First-principles data

| Crystal | Symmetry | Case | Method | Zn–O nearest-neighbour bond length for charge 0 [Å] | Zn displacement from the ideal lattice site, charge state 0 [Å] |
|---|---|---|---|---|---|
| rhombohedral barium metatitanate | R3m, rhombohedral | Zn_{Ba} defect | HSE06 | 2.03 | 1.14 |